Computed values

monoclinic ordered TiSbTe0.25Se0.75 (C2, monoclinic) by DFT (PBEsol) => density of states within about 0.4 eV of the Fermi level 0.332 states/eV per atom, energy of mixing from TiSbTe and TiSbSe in the Immm structure 12.31 meV/atom